Calculations on diffusion of the pair of substitutional Mg and a vacancy on Si sites along the coincidence interface of tetragonal MoSi2(110) with Ti-terminated TiN(111) (4:9 lattice match, 0.1° rotation, strains of 0.9% and 0.6% in TiN) with r²SCAN (remark: this method missed its lab check; an idealized interface; may be too low, as the bulk's cell is small) yield an energy change on moving the defect from bulk MoSi2 to the boundary (negative if energetically favourable) of -1.56 eV.